optB88-vdW//rev-vdW-DF2 predicts that an atomic Co adsorbate on the Si termination of CoSi2(111) after preadsorption of Cl to an areal density of 8.1 atoms/nm² (in-plane cell area 1.12 nm²) (remark: the same calculation in rev-vdW-DF2 missed its lab check on clean surfaces; the surface itself rearranges) has an E_form relative to bulk Co of 0.44 eV and a change in adsorption energy relative to the clean surface (positive = weaker binding) of 0.65 eV.
RPBE//rev-vdW-DF2 gives CH2CHCHCH adspecies on the Si termination of tetragonal MoSi2(112) (remark: the same calculation in rev-vdW-DF2 missed its lab check) an E_f (vs. CH4(g), H2(g)) of 4.52 eV.